Simulation summary

CO on the (10-11) surface of ruthenium; r²SCAN+rVV10//rev-vdW-DF2 (remark: the same calculation in rev-vdW-DF2 missed its lab check on binding energies); Gibbs adsorption energy within the harmonic approximation at 200 °C and 10 Pa: -1.22 eV; Gibbs adsorption energy within the harmonic approximation at 300 °C and 10 Pa: -0.98 eV; Gibbs adsorption energy within the harmonic approximation at 400 °C and 10 Pa: -0.75 eV
SiH2(CH3)2 on the (110) surface of molybdenum; rev-vdW-DF2 (remark: this method missed its lab check on binding energies; some starts fell apart, so it may be short-lived); Gibbs adsorption energy within the harmonic approximation at 200 °C and 10 Pa: -0.92 eV; Gibbs adsorption energy within the harmonic approximation at 300 °C and 10 Pa: -0.66 eV; Gibbs adsorption energy within the harmonic approximation at 400 °C and 10 Pa: -0.41 eV
MoOBr3 adsorbed on Si-terminated t-MoSi2(112); rev-vdW-DF2 (remark: this method missed its lab check on binding energies; some starts fell apart, so it may be short-lived); Gibbs adsorption energy within the harmonic approximation at 200 °C and 10 Pa: -2.15 eV; Gibbs adsorption energy within the harmonic approximation at 300 °C and 10 Pa: -1.84 eV; Gibbs adsorption energy within the harmonic approximation at 400 °C and 10 Pa: -1.53 eV